Crystal & Space group & Case & Method & Remark & Result \\
\hline
alpha-quartz silica & P3_221, no. 154 & Ga at the Si position paired with As at the Si position, ground-state structure at each charge state q & r2SCAN meta-GGA & the pair may not be bound; not checked against measurements & P_min (q = -2, EF at VBM), lowest principal value of the elastic dipole tensor Pij (P > 0 for expansion) -0.9 eV; intermediate principal value of the elastic dipole tensor (positive = expansive) for charge state -2, Fermi level at the VBM 4.3 eV; largest elastic dipole eigenvalue at charge -2, Fermi energy at the valence-band maximum (positive if the lattice expands) 15.2 eV \\
alpha-aluminum oxide & - & interstitial O paired with Y at the Al position, ground-state structure at each charge state q & DD-r²SCAN & the supercell may bias an open shell's anisotropy; not checked against measurements & P_min (q = +2, EF at VBM), lowest principal value of the elastic dipole tensor Pij (P > 0 for expansion) 33.0 eV; intermediate principal value of the elastic dipole tensor (positive = expansive) for charge state +2, Fermi level at the VBM 40.6 eV; largest elastic dipole eigenvalue at charge +2, Fermi energy at the valence-band maximum (positive if the lattice expands) 52.6 eV \\